Calculated properties

r2SCAN run on BaAlAsPO8 (space group P3m1, trigonal) (remark: doubtful: the cell and its end members may not have kept one structure) finished: energy of mixing ΔE_mix (reference states: BaAlP2O8 and BaAlAs2O8, both in space group P-3m1) = 11.77 meV/atom